Computed values

Zr_Ta in TaNb2Ru5 (Pbam, No. 55) (site fraction 1/4) was studied in HSEsol, where its electronic density of states near the Fermi level (within about 0.4 eV) equals 0.351 states/eV per atom.
Neutral Vac_Se in Sc4As3Se (Cmmm, No. 65) (32-atom host supercell) was studied in LDA, where its electronic density of states near the Fermi level (within about 0.4 eV) equals 0.334 states/eV per atom.
Within HSE12, LiSnBr3 (Cmc21, No. 36) is found to have a calculated minimum direct band gap of 3.926 eV.
A sheet of Zr2TiS3Se3 (Cm) (1 layer) was studied in r²SCAN+D3(BJ), where its formation energy equals -1.5 eV/atom.